First-principles data

Within HSE06 on r2SCAN geometries, an O atom (bonded to 2 In, 1 Ga and 1 Zn; 2.68 Å from the defect) at an O vacancy (charge 0; the missing O was bonded to 2 In and 2 Zn; nearest metals In at 1.7 Å, Zn at 1.9 Å, In at 2.1 Å, Zn at 2.1 Å and Ga at 3.4 Å) in amorphous InGaZnO4 of low density (5.24 g/cm³) (remark: such values missed their lab check; a learned potential made the glass) is found to have a quadrupole coupling C_Q of ¹⁷O of 2.22 MHz.